stibioclaudetite (SbAsO3) in P21/c by HSE06+D3 → calculated lowest direct bandgap 4.56 eV, calculated fundamental gap including spin–orbit effects 4.43 eV, crystal density 5.24 g cm⁻³, energy relative to competing phases -13 meV per atom
monoclinic AuLiI4 in P21/c, No. 14 by HSE06 hybrid DFT → calculated lowest direct bandgap 1.34 eV